formula, case, method, remark, oxygen-17 quadrupolar coupling C_Q [MHz]
amorphous gallium zinc oxide with an atomic Ga:Zn ratio of 2:1, "O atom (bonded to 2 Ga and 1 Zn; 3.20 Å from the defect) at interstitial H (charge +1; as a hydroxyl; nearest metals Zn at 2.4 Å, Ga at 2.5 Å, Ga at 2.8 Å, Ga at 2.8 Å and Ga at 2.9 Å)", HSE06 on r2SCAN geometries, such values missed their lab check; a learned potential made the glass; includes a lasting rearrangement of the glass, 5.70
amorphous gallium zinc oxide with an atomic Ga:Zn ratio of 1:1, "O atom (bonded to 2 Ga and 1 Zn; to 1 Ga and 2 Zn without the defect; 1.81 Å from the defect) at an O vacancy with one H 2.8 Å away (charge -1; as H on metal; the missing O was bonded to 2 Ga and 1 Zn; the metals nearest to the vacant site are Ga at 1.5 Å, Zn at 1.9 Å, Ga at 2.1 Å, Zn at 3.3 Å and Ga at 3.4 Å)", HSE06 on r2SCAN geometries, such values missed their lab check; a learned potential made the glass; metals trap two of the electrons, 4.69